DFT results

When an in-plane Te divacancy in free-standing monolayer GaTe is calculated with rev-vdW-DF2 (remark: depends on the cell's size; not checked against measurements), the formation energy when neutral (from solid Te) is 3.88 eV, the formation energy when neutral (Ga-rich) is 2.73 eV and the formation energy when neutral (Te-rich) is 3.88 eV.
We ran r²SCAN+rVV10 on a C atom (in C6H18HfN3; bonded to 3 H and N; C-N 1.48 Å; one of 5 alike) of the adsorbed product of the step Hf(NMe2)4 → Hf(NMe2)3* + NMe2* on clean AlN(10-10) (at a coverage of 1.08/nm²) (remark: the product may have lower forms) and found that its shortest bond length C-H is 1.09 Å, its longest bond length C-H is 1.10 Å and its height above the adsorbate-free surface's top heavy atom is 2.5 Å.
We ran RPBE on r²SCAN geometries on an extra Rh atom in amorphous TiSi (relaxed from the largest voids, mean over sites) (remark: the same calculation in r2SCAN missed its lab check; a learned potential made the glass; other atoms move most in some hops; single hops understate the barrier to diffusion) and found that its barrier of the easiest single hop is 1.52 eV and its solution energy at the easiest hop's saddle (against bulk Rh) is 0.18 eV.
When the reaction C5H7O2* + H* → Hacac at a full inhibitor layer of acetylacetone (enol) (bound by Hacac + OH* → C5H7O2* + H2O; 3.1 per nm²) on a-Ta₂O₅ slab with 4.7 surface OH per nm² (A = 1.27 nm² per cell) is calculated with transition-state theory on rev-vdW-DF2//r²SCAN+rVV10 (remark: r2SCAN+rVV10 missed its lab check on layers' densities and losses; a higher saddle may lie on the way; one patch of a glass that a learned potential made; other bonds change too; the loss may only thin the layer; the slab has a lower form), the log10 of the net rate per site in s⁻¹, ignoring competing reactions (150 °C) is 0.4, the log10 of the net rate per site in s⁻¹, ignoring competing reactions (250 °C) is 3.0, the log10 of the net rate per site in s⁻¹, ignoring competing reactions (350 °C) is 4.7 and the log10 of the net rate per site in s⁻¹, ignoring competing reactions (450 °C) is 6.0.